[PBEsol] trigonal SrCdZnAs2 (P3m1), +3% biaxial (0001) strain at constant perpendicular cell length: lowest optical phonon at the zone centre (negative if imaginary) = 55.06 cm⁻¹
[PBE] GeSiO4 (Cmmm), +1% biaxial strain in the (100) plane, other dimensions held: lowest optical phonon at the zone centre (negative if imaginary) = 190.3 cm⁻¹, mean electronic relative permittivity = 4.029
[CHGNet 0.3.0 (machine-learned potential)] δ′-LiAl3 (Pm-3m), +1.5% uniaxial strain along [111], other dimensions held: lowest optical phonon at the zone centre (negative if imaginary) = 135.6 cm⁻¹
[MACE-MPA-0 (machine-learned potential)] trigonal Ti3Nb3C2N4 (P3m1): lowest optical phonon at the zone centre (negative if imaginary) = 84.82 cm⁻¹
[PBEsol] cubic perovskite PbMoO3: lowest optical phonon at the zone centre (negative if imaginary) = 41.23 cm⁻¹
[optB88-vdW] trigonal germanium diselenide (P-3m1): lowest optical phonon at the zone centre (negative if imaginary) = 105.3 cm⁻¹
[Tersoff (force field)] Ge5Si9 (R3m): lowest optical phonon at the zone centre (negative if imaginary) = 50.80 cm⁻¹
[Stillinger-Weber (force field)] rhombohedral CdHg4S5 (R3m): lowest optical phonon at the zone centre (negative if imaginary) = 33.76 cm⁻¹